Calculated properties

scalar-relativistic MP2 gives a free pair of neutral xenon and barium atoms (lowest state found, referenced to the free atoms) (remark: not checked against measurements) an interaction energy (4 Å apart) of 0.083 eV and an interaction energy (4.4 Å apart) of 0.023 eV.

scalar-relativistic MP2 gives a free pair of neutral boron and iridium atoms (lowest state found, referenced to the free atoms) (remark: not checked against measurements; lacks spin-orbit coupling, which matters here) an interaction energy (1.3 Å apart) of 0.775 eV.

scalar-relativistic CCSD(T) predicts that a free pair of neutral zirconium and barium atoms (lowest state found, referenced to the free atoms) (remark: not checked against measurements; less sure, as one determinant describes the pair poorly) has an interaction energy (2.4 Å apart) of 0.335 eV and an interaction energy (2.6 Å apart) of -0.028 eV.

scalar-relativistic PBE0 predicts that a free pair of neutral technetium and gold atoms (lowest state found, referenced to the free atoms) (remark: not checked against measurements) has an interaction energy (0.4 Å apart) of 7722.8 eV, an interaction energy (0.45 Å apart) of 5372.2 eV, an interaction energy (0.5 Å apart) of 3822.4 eV, an interaction energy (0.6 Å apart) of 2088.2 eV, an interaction energy (0.7 Å apart) of 1209.2 eV and an interaction energy (0.8 Å apart) of 710.8 eV.

scalar-relativistic PBE0 gives a free pair of neutral nitrogen and chlorine atoms (lowest state found, referenced to the free atoms) (remark: not checked against measurements) an interaction energy (0.1 Å apart) of 8946.3 eV, an interaction energy (0.125 Å apart) of 6291.0 eV, an interaction energy (0.15 Å apart) of 4659.2 eV, an interaction energy (0.2 Å apart) of 2802.2 eV, an interaction energy (0.25 Å apart) of 1791.8 eV and an interaction energy (0.3 Å apart) of 1190.4 eV.

scalar-relativistic MP2 gives an isolated pair of neutral F and Ca atoms (lowest electronic state found, relative to the separate atoms) (remark: not checked against measurements) an interaction energy (0.4 Å apart) of 843.5 eV, an interaction energy (0.45 Å apart) of 633.2 eV, an interaction energy (0.5 Å apart) of 472.6 eV, an interaction energy (0.6 Å apart) of 258.8 eV, an interaction energy (0.7 Å apart) of 144.1 eV and an interaction energy (0.8 Å apart) of 83.38 eV.

scalar-relativistic PBE0 predicts that an isolated pair of neutral Sb and Pb atoms (lowest electronic state found, relative to the separate atoms) (remark: not checked against measurements; lacks spin-orbit coupling, which matters here) has an interaction energy (1.2 Å apart) of 150.0 eV, an interaction energy (1.3 Å apart) of 97.31 eV, an interaction energy (1.4 Å apart) of 63.53 eV, an interaction energy (1.5 Å apart) of 41.52 eV, an interaction energy (1.6 Å apart) of 26.94 eV and an interaction energy (1.8 Å apart) of 10.52 eV.

scalar-relativistic ωB97M-V predicts that a free pair of neutral potassium and nickel atoms (lowest state found, referenced to the free atoms) (remark: not checked against measurements) has an interaction energy (1.1 Å apart) of 40.50 eV, an interaction energy (1.2 Å apart) of 25.20 eV, an interaction energy (1.3 Å apart) of 15.43 eV, an interaction energy (1.4 Å apart) of 9.326 eV, an interaction energy (1.5 Å apart) of 5.613 eV and an interaction energy (1.6 Å apart) of 3.410 eV.

scalar-relativistic PBE0 predicts that a free pair of neutral strontium and barium atoms (lowest state found, referenced to the free atoms) (remark: not checked against measurements) has an interaction energy (0.8 Å apart) of 623.7 eV, an interaction energy (0.9 Å apart) of 404.8 eV, an interaction energy (1 Å apart) of 274.7 eV, an interaction energy (1.1 Å apart) of 191.2 eV, an interaction energy (1.2 Å apart) of 134.5 eV and an interaction energy (1.3 Å apart) of 95.84 eV.

scalar-relativistic CCSD(T) gives a free pair of neutral yttrium and tungsten atoms (lowest state found, referenced to the free atoms) (remark: not checked against measurements; lacks spin-orbit coupling, which matters here) an interaction energy (1.8 Å apart) of 2.315 eV.

scalar-relativistic PBE0 predicts that a free pair of neutral niobium and tantalum atoms (lowest state found, referenced to the free atoms) (remark: not checked against measurements) has an interaction energy (0.8 Å apart) of 594.7 eV, an interaction energy (0.9 Å apart) of 353.5 eV and an interaction energy (1 Å apart) of 211.2 eV.

scalar-relativistic r2SCAN gives a free pair of neutral zirconium and thallium atoms (lowest state found, referenced to the free atoms) (remark: not checked against measurements; r2SCAN's free Zr atom has a configuration that isn't the lowest in CCSD(T); lacks spin-orbit coupling, which matters here) an interaction energy (1.1 Å apart) of 180.8 eV, an interaction energy (1.2 Å apart) of 119.7 eV, an interaction energy (1.3 Å apart) of 80.43 eV, an interaction energy (1.4 Å apart) of 54.57 eV, an interaction energy (1.5 Å apart) of 37.23 eV and an interaction energy (1.6 Å apart) of 25.41 eV.

scalar-relativistic ωB97M-V predicts that an isolated pair of neutral Cl and K atoms (lowest electronic state found, relative to the separate atoms) (remark: not checked against measurements) has an interaction energy (0.15 Å apart) of 11264.2 eV, an interaction energy (0.2 Å apart) of 6469.7 eV, an interaction energy (0.25 Å apart) of 4126.4 eV, an interaction energy (0.3 Å apart) of 2843.3 eV, an interaction energy (0.35 Å apart) of 1961.6 eV and an interaction energy (0.4 Å apart) of 1391.5 eV.

scalar-relativistic r2SCAN predicts that a free pair of neutral arsenic and yttrium atoms (lowest state found, referenced to the free atoms) (remark: not checked against measurements) has an interaction energy (0.3 Å apart) of 8222.4 eV, an interaction energy (0.35 Å apart) of 5556.2 eV, an interaction energy (0.4 Å apart) of 3848.9 eV, an interaction energy (0.45 Å apart) of 2752.9 eV, an interaction energy (0.5 Å apart) of 2039.5 eV and an interaction energy (0.6 Å apart) of 1110.6 eV.

scalar-relativistic Hartree-Fock gives a free pair of neutral scandium and barium atoms (lowest state found, referenced to the free atoms) (remark: not checked against measurements) an interaction energy (2 Å apart) of 7.278 eV, an interaction energy (2.2 Å apart) of 4.356 eV, an interaction energy (2.4 Å apart) of 2.702 eV and an interaction energy (2.6 Å apart) of 1.708 eV.

scalar-relativistic PBE0 predicts that a free pair of neutral silicon and ruthenium atoms (lowest state found, referenced to the free atoms) (remark: not checked against measurements) has an interaction energy (0.5 Å apart) of 1156.8 eV, an interaction energy (0.6 Å apart) of 659.3 eV, an interaction energy (0.7 Å apart) of 400.5 eV, an interaction energy (0.8 Å apart) of 251.2 eV, an interaction energy (0.9 Å apart) of 157.8 eV and an interaction energy (1 Å apart) of 97.29 eV.

scalar-relativistic MP2 predicts that a free pair of neutral lithium and niobium atoms (lowest state found, referenced to the free atoms) (remark: not checked against measurements; less sure, as one determinant describes the pair poorly) has an interaction energy (2.2 Å apart) of -0.439 eV.

scalar-relativistic PBE0 gives a free pair of neutral sulfur and barium atoms (lowest state found, referenced to the free atoms) (remark: not checked against measurements) an interaction energy (1.2 Å apart) of 77.85 eV, an interaction energy (1.3 Å apart) of 51.87 eV, an interaction energy (1.4 Å apart) of 33.93 eV, an interaction energy (1.5 Å apart) of 21.71 eV, an interaction energy (1.6 Å apart) of 13.41 eV and an interaction energy (1.8 Å apart) of 3.510 eV.

scalar-relativistic LDA predicts that a free pair of neutral selenium and rubidium atoms (lowest state found, referenced to the free atoms) (remark: not checked against measurements) has an interaction energy (1.3 Å apart) of 48.12 eV, an interaction energy (1.4 Å apart) of 32.11 eV, an interaction energy (1.5 Å apart) of 21.51 eV, an interaction energy (1.6 Å apart) of 14.47 eV, an interaction energy (1.8 Å apart) of 5.816 eV and an interaction energy (2 Å apart) of 1.339 eV.

scalar-relativistic Hartree-Fock predicts that an isolated pair of neutral Cl and Hf atoms (lowest electronic state found, relative to the separate atoms) (remark: not checked against measurements) has an interaction energy (0.3 Å apart) of 7163.0 eV, an interaction energy (0.35 Å apart) of 4782.5 eV, an interaction energy (0.4 Å apart) of 3312.2 eV, an interaction energy (0.45 Å apart) of 2335.2 eV, an interaction energy (0.5 Å apart) of 1669.4 eV and an interaction energy (0.6 Å apart) of 909.3 eV.

scalar-relativistic PBE0 gives a free pair of neutral tin and lead atoms (lowest state found, referenced to the free atoms) (remark: not checked against measurements; lacks spin-orbit coupling, which matters here) an interaction energy (1.2 Å apart) of 145.2 eV, an interaction energy (1.3 Å apart) of 93.51 eV, an interaction energy (1.4 Å apart) of 60.51 eV, an interaction energy (1.5 Å apart) of 39.21 eV, an interaction energy (1.6 Å apart) of 25.28 eV and an interaction energy (1.8 Å apart) of 9.967 eV.

scalar-relativistic LDA gives an isolated pair of neutral C and Te atoms (lowest electronic state found, relative to the separate atoms) (remark: not checked against measurements) an interaction energy (1.6 Å apart) of -4.241 eV and an interaction energy (1.8 Å apart) of -6.139 eV.

scalar-relativistic MP2 gives a free pair of neutral boron and copper atoms (lowest state found, referenced to the free atoms) (remark: not checked against measurements) an interaction energy (1.4 Å apart) of -0.024 eV, an interaction energy (1.5 Å apart) of -1.335 eV and an interaction energy (1.6 Å apart) of -2.057 eV.

scalar-relativistic r2SCAN predicts that a free pair of neutral germanium and indium atoms (lowest state found, referenced to the free atoms) (remark: not checked against measurements) has an interaction energy (2.4 Å apart) of -2.170 eV.